At the PBEsol on HSE06 geometries level, the point defect Ru_In in bixbyite In2O3 (charge +2, spin 3/2, on the In site with 6 O at a mean 2.18 Å, about S6 symmetry, nucleus: In with 6 O at 2.11 to 2.24 Å, 3.85 Å from the atom with the most spin, mean of 6 alike) shows a quadrupolar coupling constant C_Q of ¹¹⁵In of -133 MHz and a spin density integrated over the atom's Voronoi cell of 0.003 electrons.
According to DD-PBE0 on HSE06 geometries, the V_O–V_Zn complex in InGaZnO4 (P2/m, No. 10) (Ga and Zn ordered in rows, charge +1, spin 1/2, on the O site with 2 Ga and 2 Zn at a mean 1.99 Å, about C1 symmetry, nucleus: In with 6 O at 2.13 to 2.21 Å, 2.21 Å from the atom with the most spin) has a quadrupolar coupling constant C_Q of ¹¹⁵In of 149 MHz and a spin density integrated over the atom's Voronoi cell of -0.006 electrons.